Computed values

According to DFT (r2SCAN), the neutral N interstitial (N_{i}) in Ba2Rh5Ge4 (space group #69) (33-atom supercell) has a density of states within about 0.4 eV of the Fermi level of 0.370 states/eV per atom.
According to HSEsol, the (10-10) surface of MgCd2Se3 (space group P-3m1) (3.4 Å film) has a calculated band gap of 1.51 eV.
At the PET-OMAD-S (machine-learned potential) level, a (100)-oriented AgInBi surface (space group #71) (8.3 Å thick film) shows a surface energy of 0.66 J/m2.
At the rMS-RPBEl level, MgLa2SiO6 (space group #87) shows an energy of formation of -3.03 eV/atom.